compound, case, theory, remark, IR intensity per cell with the field normal to the surface [km/mol]
OH-terminated α-cristobalite SiO2(101) with 4.9 single Si-OH groups per nm², "band of the Mo-Cl stretch of Cl bonded to Mo (one mode per cell) at the reacting site after the step O-MoCl4* + BEt3 → O-MoEtCl3* + BEt2Cl (earlier: MoCl5 binds at O-H and loses Cl as HCl), 1.6 nm² cell", PBEsol, "not checked against measurements; the product may have lower forms; less sure, as it couples to atoms that were held", 0.9